HSE06, intrinsic part, bands filled at 300 K gives AgBi5Te2 in P-3m1, no. 164 a spin Hall conductivity in HSE06 of 502 ħ/e S/cm and a spin Hall conductivity in HSE06 with the spin along its own flow of 226 ħ/e S/cm. HSE06, intrinsic part, bands filled at 300 K gives AgPbBi3Te3 in Pm-3m, no. 221 a spin Hall conductivity in HSE06 of 663 ħ/e S/cm and a spin Hall conductivity in HSE06 with the spin along its own flow of 0 ħ/e S/cm. HSE06, intrinsic part, bands filled at 300 K predicts that PaUTi in P-3m1, no. 164 has a spin Hall conductivity in HSE06 of -271 ħ/e S/cm and a spin Hall conductivity in HSE06 with the spin along its own flow of 321 ħ/e S/cm. HSE06, intrinsic part, bands filled at 300 K gives pilsenite (Bi4Te3) in R-3m, no. 166 a spin Hall conductivity in HSE06 of 93 ħ/e S/cm and a spin Hall conductivity in HSE06 with the spin along its own flow of 118 ħ/e S/cm.